Calculations on YNiZn [P-62m, no. 189] with DFT-r2SCAN yield a net magnetic moment μ of 0.0 μB per atom. With DFT-r2SCAN, we obtain for Rh5Sn [Cmmm, no. 65] a cell volume per atom of 15 A^3/atom. Calculations on Ag2CdSnTe3S [Cm, no. 8] with DFT-r2SCAN yield a bulk modulus K of 44 GPa. Calculations on Mg2Al2Te2Se3 [P-3m1, no. 164] with PBEsol, with the gap widened to HSE06's yield a high-frequency dielectric constant with the band gap corrected to the HSE06 value of 6.3 and a static relative permittivity ε_r with the bandgap opened to match HSE06 of 12.3.